Simulation summary

| Formula | Symmetry | Functional | Result | experiment |
|---|---|---|---|---|
| β-Zr | Im-3m, #229 | r2SCAN | D<sub>calc</sub> 6.595 g cm⁻³; lattice constant a 3.581 Å; average of the 8 shortest interatomic distances from the Zr site 3.102 Å | density = 6.47 g/cm³ (β, bcc, high-temperature phase, actual measurement temperature unclear), a = 3.61 Å (β, bcc, above 840 C) |
| La2 O6 Sr1 Ta1 | R-3, #148 | r2SCAN | D<sub>calc</sub> 6.941 g cm⁻³; average distance from each atom to its closest neighbor 2.155 Å; lattice constant a 6.167 Å; lattice parameter c 14.00 Å; average of the 6 shortest interatomic distances from the Ta site 2.041 Å | - |
| ordered TiVSi<sub>0.5</sub>Ge<sub>0.5</sub> | I4mm, #107 | r2SCAN | D<sub>calc</sub> 5.615 g cm⁻³; average distance from each atom to its closest neighbor 2.562 Å; lattice constant a 3.568 Å; lattice parameter c 13.86 Å; mean radius of the first coordination shell around the titanium site 2.826 Å | - |
| Ba1 Ir1 O6 Ta1 | P312, #149 | PBEsol | D<sub>calc</sub> 7.285 g cm⁻³; lattice constant a 5.300 Å; lattice parameter c 5.682 Å | - |
| Bi1 Sb3 Y4 | P2/c, #13 | r2SCAN | D<sub>calc</sub> 6.359 g cm⁻³; average distance from each atom to its closest neighbor 3.103 Å; lattice constant a 7.641 Å; unit cell dimension b 8.821 Å; lattice parameter c 7.640 Å; β (conventional cell) 109.4 deg | - |
| GaAlTe3 | Cmc21 | r²SCAN+D3(BJ) | D<sub>calc</sub> 5.442 g cm⁻³; average distance from each atom to its closest neighbor 2.633 Å; lattice constant a 4.107 Å; unit cell dimension b 21.19 Å; lattice parameter c 6.724 Å; mean radius of the first coordination shell around the tellurium site 2.738 Å | - |
| Cu2 Ta1 | Immm, #71 | r2SCAN | D<sub>calc</sub> 12.40 g cm⁻³; average distance from each atom to its closest neighbor 2.595 Å; lattice constant a 2.660 Å; unit cell dimension b 3.946 Å; lattice parameter c 7.858 Å; average of the 12 shortest interatomic distances from the Cu site 2.689 Å | - |
| B4 N3 P1 | Amm2, #38 | r2SCAN | D<sub>calc</sub> 3.283 g cm⁻³; average distance from each atom to its closest neighbor 1.634 Å; lattice constant a 2.730 Å; unit cell dimension b 5.525 Å; lattice parameter c 7.796 Å; average of the 4 shortest interatomic distances from the P site 1.810 Å | - |
| GaAl2As3 | P3m1 | r2SCAN | D<sub>calc</sub> 4.223 g cm⁻³; average distance from each atom to its closest neighbor 2.454 Å; lattice constant a 4.001 Å; lattice parameter c 19.77 Å; average of the 4 shortest interatomic distances from the As site 2.457 Å | - |
| Ca1 Cl8 Mg1 Sr2 | Cmmm, #65 | HSE06 | D<sub>calc</sub> 2.467 g cm⁻³; average distance from each atom to its closest neighbor 2.641 Å | - |
| N2 Sn1 Zn1 | P2<sub>1</sub>/c, #14 | r²SCAN+D3(BJ) | D<sub>calc</sub> 6.281 g cm⁻³; average distance from each atom to its closest neighbor 2.025 Å; lattice constant a 5.703 Å; unit cell dimension b 6.697 Å; lattice parameter c 5.874 Å; β (conventional cell) 90.97 deg | - |
| Hf1 N2 Nb3 | P4mm, #99 | r2SCAN | D<sub>calc</sub> 9.829 g cm⁻³; average distance from each atom to its closest neighbor 2.180 Å; lattice constant a 3.226 Å; lattice parameter c 7.875 Å; mean radius of the first coordination shell around the niobium site 2.247 Å | - |
| Ca2 In1 Ir1 O6 | C2/m, #12 | r2SCAN | D<sub>calc</sub> 6.418 g cm⁻³; average distance from each atom to its closest neighbor 2.060 Å; lattice constant a 9.575 Å; unit cell dimension b 5.616 Å; lattice parameter c 5.630 Å; β (conventional cell) 124.3 deg | - |
| C<sub>6</sub>H<sub>12</sub>Se<sub>2</sub> | P-1, #2 | HSE06+D3 | D<sub>calc</sub> 1.865 g cm⁻³; average distance from each atom to its closest neighbor 1.185 Å; lattice constant a 4.554 Å; unit cell dimension b 9.721 Å; lattice parameter c 10.91 Å; mean radius of the first coordination shell around the selenium site 1.861 Å | - |
| Ni5AgP | P4/mmm | r2SCAN | D<sub>calc</sub> 8.634 g cm⁻³; average distance from each atom to its closest neighbor 2.313 Å; lattice constant a 3.617 Å; lattice parameter c 6.354 Å; mean radius of the first coordination shell around the nickel site 2.446 Å | - |
| HAlTeO5 | C2/c | HSE06 | D<sub>calc</sub> 4.178 g cm⁻³; average distance from each atom to its closest neighbor 1.602 Å; lattice constant a 7.582 Å; unit cell dimension b 7.728 Å; lattice parameter c 7.346 Å; β (conventional cell) 119.5 deg | - |